{"formula": "rutile SnO2", "case": "Ni_Sn, charge -2, spin 1, about D2h symmetry, nucleus: Sn with 6 O at 1.99 to 2.09 Å, 3.67 Å from the atom with the most spin, mean of 4 alike", "xc": "PBEsol on HSE06 geometries", "remark": "not a gapped ground state in this method; the isotropic part lacks core polarization", "isotropic component of the tin-119 hyperfine tensor [MHz]": 80.6, "¹¹⁹Sn dipolar hyperfine coupling T (A∥ = a_iso + 2T) [MHz]": -2.10}
{"formula": "magnesium oxide MgO", "sg": "Fm-3m", "case": "Sn_Mg, charge +1, spin 1/2, about Oh symmetry, nucleus: Sn with 6 O at 2.18 Å, part of the defect and with the most spin", "xc": "PBEsol on HSE06 geometries", "remark": "this charge is never the stable one; the isotropic part lacks core polarization", "isotropic component of the tin-119 hyperfine tensor [MHz]": -21437, "¹¹⁹Sn dipolar hyperfine coupling T (A∥ = a_iso + 2T) [MHz]": 0.00}
{"formula": "monoclinic HfO2", "sg": "P21/c", "case": "W_Hf–Sn_Hf complex, charge -2, spin 1, about C1 symmetry, nucleus: Sn with 4 O at 2.16 to 2.47 Å, part of the defect, 3.25 Å from the atom with the most spin", "xc": "DD-PBE0 on HSE06 geometries", "remark": "the isotropic part lacks core polarization", "isotropic component of the tin-119 hyperfine tensor [MHz]": 12.7, "¹¹⁹Sn dipolar hyperfine coupling T (A∥ = a_iso + 2T) [MHz]": -4.07}